Simulation summary

Formula & Theory & Δμ [D] \\
\hline
C_B(-1,0) C_B(1,2) C_N(0,1) C_N(1,1) O_N(-1,1) Be_B(-1,1) defect complex in hBN under (+2.5, +2.5)% strain & r2SCAN Berry phase and orbital centroids & 15.8 \\